Calculated properties

At the HSE06 ΔSCF on r2SCAN geometries level, a Ga atom (neighbours O at 1.90, 1.92, 1.96 and 1.99 Å; H at 1.74 Å; nearest metal In at 3.07 Å; 1.74 Å from the defect) at an O vacancy holding one H (charge +1; as H on metal; the missing O was bonded to 3 In and 1 Ga; nearest metals Ga at 1.8 Å, In at 2.2 Å, In at 2.3 Å, In at 2.3 Å and In at 3.4 Å) in amorphous phase of In-Ga-Zn-O with 5:1:3 cation stoichiometry (remark: not checked against measurements; a learned potential made the glass; without the cell's charged background, about 0.2 eV higher per unit of positive charge) shows a core-level Ga 2p binding-energy shift (relative to its element's mean in the defect-free film) of 0.21 eV.

At the HSE06 ΔSCF on r2SCAN geometries level, a vacancy on the N sublattice neighboring an In substitutional on Ga (V$_{N}$–In$_{Ga}$) in wurtzite GaN (P6$_3$mc, No. 186) (charge +1, atom: Ga with 3 N at 1.92 to 1.93 Å, 2.0 Å from the defect) (remark: such values missed their lab check, which had only other elements) shows a core-level Ga 2p binding-energy shift (relative to the perfect crystal) of 0.83 eV.

At the PBEsol ΔSCF on r2SCAN geometries level, a vacancy on the P sublattice (V$_{P}$) in zinc-blende GaP (F$\bar{4}$3m, No. 216) (charge +1, atom: Ga with 3 P at 2.31 Å, 2.7 Å from the defect) (remark: such values missed their lab check, which had only other elements) shows a core-level Ga 2p binding-energy shift (relative to the perfect crystal) of 0.62 eV.

According to r2SCAN ΔSCF, a Ga atom (neighbours O at 1.85, 1.90, 1.95 and 2.02 Å; H at 1.68 Å; nearest metal In at 3.11 Å; 1.68 Å from the defect) at an O vacancy holding one H (charge +1; as H on metal; the missing O was bonded to 1 In and 3 Ga; nearest metals Ga at 1.8 Å, In at 2.0 Å, Ga at 2.5 Å, Ga at 2.7 Å and Ga at 3.0 Å) in amorphous oxide of In and Ga in the atomic ratio 1:1 (remark: not checked against measurements; a learned potential made the glass; without the cell's charged background, about 0.2 eV higher per unit of positive charge) has a core-level Ga 2p binding-energy shift (relative to its element's mean in the defect-free film) of 0.16 eV.

At the HSE06 ΔSCF on r2SCAN geometries level, a Ga atom (neighbours O at 1.91, 1.92, 1.95, 1.97 and 1.99 Å; nearest metal In at 3.09 Å) in low-density a-InGaZnO$_4$ (ρ = 5.53 g/cm³) (defect-free, quenched sample 2) (remark: not checked against measurements; a learned potential made the glass) shows a core-level Ga 2p binding-energy shift (relative to its element's mean in the defect-free film) of 0.06 eV.

At the LAK ΔSCF on r2SCAN geometries level, a Ga atom (with a share of the trapped electrons; neighbours O at 1.86, 1.88 and 1.93 Å; nearest metal Zn at 2.65 Å; 1.47 Å from the defect) at an O vacancy (charge 0; the missing O was bonded to 1 Ga and 2 Zn; nearest metals Ga at 1.5 Å, Zn at 1.7 Å, Zn at 1.7 Å, Zn at 3.4 Å and Zn at 3.4 Å) in amorphous phase of In-Ga-Zn-O with 1:1:4 cation stoichiometry (remark: not checked against measurements; a learned potential made the glass) shows a core-level Ga 2p binding-energy shift (relative to its element's mean in the defect-free film) of -0.01 eV.

According to r2SCAN ΔSCF, a Cl substitutional on O neighboring a C substitutional on O (Cl$_{O}$–C$_{O}$) in monoclinic Ga$_2$O$_3$ (charge +1, on the O site with 3 Ga at 1.84 to 1.94 Å, atom: Ga with 4 O at 1.93 to 2.32 Å, 1 C at 1.95 Å and 1 Cl at 2.42 Å, 1.9 Å from the defect) (remark: such values missed their lab check, which had only other elements) has a core-level Ga 2p binding-energy shift (relative to the same site in the perfect crystal) of 0.16 eV, a core-level Ga 2p binding-energy shift (relative to the mean over Ga's sites in the perfect crystal) of 0.11 eV, an initial-state part of the Ga 2p shift (relative to the same site in the perfect crystal) of 0.50 eV and a final-state (screening) part of the Ga 2p shift (relative to the same site in the perfect crystal) of -0.34 eV.

According to LAK ΔSCF on r2SCAN geometries, a Ga atom (with a share of the trapped electrons; neighbours O at 1.82, 1.89 and 2.00 Å; nearest metal Zn at 2.39 Å; 3.39 Å from the defect) at interstitial H (charge -1; as a hydroxyl; nearest metals Ga at 2.4 Å, Zn at 2.5 Å, Zn at 2.5 Å, Zn at 2.6 Å and Zn at 3.0 Å) in amorphous oxide of Ga and Zn in the atomic ratio 1:5 (remark: not checked against measurements; a learned potential made the glass; it may ionize in a larger cell; metals trap two of the electrons, and in HSE06 such forms are almost never as stable as charge +1; includes a lasting rearrangement of the glass; without the cell's charged background, about 0.2 eV higher per unit of positive charge) has a core-level Ga 2p binding-energy shift (relative to its element's mean in the defect-free film) of -0.62 eV.

At the r2SCAN ΔSCF level, a Ga atom (with a share of the trapped electrons; neighbours O at 1.84, 1.86 and 1.94 Å; nearest metal Ga at 2.47 Å; 2.68 Å from the defect) at an O vacancy holding one H (charge -1; as H on metal; the missing O was bonded to 1 In, 1 Ga and 2 Zn; nearest metals In at 1.8 Å, Zn at 2.0 Å, Zn at 2.3 Å, Ga at 2.7 Å and Ga at 3.5 Å) in amorphous phase of In-Ga-Zn-O with 2:1:1 cation stoichiometry (remark: not checked against measurements; a learned potential made the glass; it may ionize in a larger cell; metals trap two of the electrons, and in HSE06 such forms are almost never as stable as charge +1; without the cell's charged background, about 0.2 eV higher per unit of positive charge) shows a core-level Ga 2p binding-energy shift (relative to its element's mean in the defect-free film) of -0.75 eV.

According to PBEsol ΔSCF on r2SCAN geometries, a F substitutional on As (F$_{As}$) in zinc-blende GaAs (F$\bar{4}$3m, No. 216) (charge 0, atom: Ga with 4 As at 2.43 to 2.47 Å, 4.8 Å from the defect) (remark: such values missed their lab check, which had only other elements; one k-point can split like atoms by about 0.3 eV) has a core-level Ga 2p binding-energy shift (relative to the perfect crystal) of -0.13 eV.

According to HSE06 ΔSCF on r2SCAN geometries, a metal with a share of the trapped electrons at an O vacancy holding one H (charge -1; with two electrons trapped on metals) in amorphous oxide of In and Ga in the atomic ratio 1:5 (remark: not checked against measurements; a learned potential made the glass; without the cell's charged background, about 0.2 eV higher per unit of positive charge; some sites include a lasting rearrangement of the glass; most sites are probably less stable than at charge +1) has a core-level Ga 2p binding-energy shift (relative to its element's mean in the defect-free film, mean over 7 sites where that is Ga) of -0.48 eV, a core-level Ga 2p binding-energy shift (relative to its element's mean in the defect-free film, lowest of 7 sites where that is Ga) of -0.83 eV and a core-level Ga 2p binding-energy shift (relative to its element's mean in the defect-free film, highest of 7 sites where that is Ga) of -0.34 eV.

At the r2SCAN ΔSCF level, a Ga atom (with a share of the trapped electrons; neighbours O at 1.84, 1.92 and 1.94 Å; nearest metal Ga at 2.47 Å; 1.61 Å from the defect) at an O vacancy (charge 0; the missing O was bonded to 3 Ga; nearest metals Ga at 1.6 Å, Ga at 1.6 Å, Ga at 2.4 Å, Ga at 3.2 Å and Zn at 3.4 Å) in amorphous phase of In-Ga-Zn-O with 1:2:1 cation stoichiometry (remark: not checked against measurements; a learned potential made the glass) shows a core-level Ga 2p binding-energy shift (relative to its element's mean in the defect-free film) of -0.35 eV.